At the SevenNet-l3i5 (machine-learned potential) level, SnHg3STe3 [P3m1] shows a lowest Γ-point phonon frequency excluding acoustic modes (imaginary reported as negative) of 16.52 cm-1.
According to MACE-MPA-0 (machine-learned potential), Ca2MoAgO6 [C2/m] has a lowest Γ-point phonon frequency excluding acoustic modes (imaginary reported as negative) of -91.55 cm-1.
At the r2SCAN level, nickeline (nickel arsenide) [P6$_3$/mmc] (+3% equibiaxial strain in (10$\bar{1}$0)) shows a lowest Γ-point phonon frequency excluding acoustic modes (imaginary reported as negative) of 105.0 cm-1.
According to r2SCAN, HgMgS$_2$ [R3m] has a lowest Γ-point phonon frequency excluding acoustic modes (imaginary reported as negative) of 43.98 cm-1.